With r2SCAN, we obtain for the 121Sb Mössbauer spectrum of BaOs4Sb12 (space group Im-3) a Sb isomer shift relative to InSb of -0.01 mm/s, a Sb quadrupole interaction eQV_zz of 8.66 mm/s, an electric field gradient V_zz at Sb of -19.7 ×10²¹ V/m² and an asymmetry parameter η of the Sb EFG tensor of 0.48.

With r2SCAN, we obtain for the 121Sb Mössbauer spectrum of PdSbO4 (space group Cmmm) a Sb isomer shift relative to InSb of 6.19 mm/s, a Sb quadrupole interaction eQV_zz of -5.62 mm/s, an electric field gradient V_zz at Sb of 12.8 ×10²¹ V/m² and an asymmetry parameter η of the Sb EFG tensor of 0.85.

With r2SCAN+rVV10, we obtain for 121Sb Mössbauer spectroscopy of Sr4SbI5 (space group #12) a Sb isomer shift relative to InSb of 1.61 mm/s, a Sb quadrupole interaction eQV_zz of -0.76 mm/s, an electric field gradient V_zz at Sb of 1.73 ×10²¹ V/m² and an asymmetry parameter η of the Sb EFG tensor of 0.80.

With r2SCAN, we obtain for the 121Sb Mössbauer spectrum of Ti5Sn2Sb (space group Pbam) a Sb isomer shift relative to InSb of 1.94 mm/s, a Sb quadrupole interaction eQV_zz of 7.16 mm/s, an electric field gradient V_zz at Sb of -16.3 ×10²¹ V/m² and an asymmetry parameter η of the Sb EFG tensor of 0.58.

Calculations on the 121Sb Mössbauer spectrum of Pd7BiSb2 (space group I4/mmm) with r2SCAN yield a Sb isomer shift relative to InSb of 1.70 mm/s, a Sb quadrupole interaction eQV_zz of 2.06 mm/s, an electric field gradient V_zz at Sb of -4.70 ×10²¹ V/m² and an asymmetry parameter η of the Sb EFG tensor of 0.00.

Calculations on 121Sb Mössbauer spectroscopy of Tl2AgSbCl6 (space group #14) with r2SCAN+rVV10 yield a Sb isomer shift relative to InSb of -10.48 mm/s, a Sb quadrupole interaction eQV_zz of -0.18 mm/s, an electric field gradient V_zz at Sb of 0.41 ×10²¹ V/m² and an asymmetry parameter η of the Sb EFG tensor of 0.37.

Calculations on 121Sb Mössbauer spectroscopy of K2LaSbTe4 (space group #10) with r2SCAN+rVV10 yield a Sb isomer shift relative to InSb of -7.21 mm/s, a Sb quadrupole interaction eQV_zz of 1.12 mm/s, an electric field gradient V_zz at Sb of 2.56 ×10²¹ V/m² and an asymmetry parameter η of the Sb EFG tensor of 0.98.

With r2SCAN, we obtain for 121Sb Mössbauer spectroscopy of Ti2FeSb (space group #11) a Sb isomer shift relative to InSb of 2.39 mm/s, a Sb quadrupole interaction eQV_zz of -4.13 mm/s, an electric field gradient V_zz at Sb of 9.43 ×10²¹ V/m² and an asymmetry parameter η of the Sb EFG tensor of 0.15.